Calculated properties

ZrTaRu2 intermetallic in #123 was studied in SevenNet-0 (machine-learned potential) (remark: without LO-TO splitting), where its highest zone-center phonon equals 158 cm⁻¹. cubic MoBaO3 (-1% uniaxial strain parallel to [001]) was studied in PET-OMat-S (machine-learned potential) (remark: without LO-TO splitting), where its highest zone-center phonon equals 494 cm⁻¹. Within PET-MAD-S 1.6 (machine-learned potential), HfZrN2 in P63/mmc (remark: without LO-TO splitting) is found to have a highest zone-center phonon of 602 cm⁻¹. Within DFT (PBEsol), SrGa2O4 in P21 (on the lattice of SrAl2O4) (remark: without LO-TO splitting) is found to have a highest zone-center phonon of 800 cm⁻¹.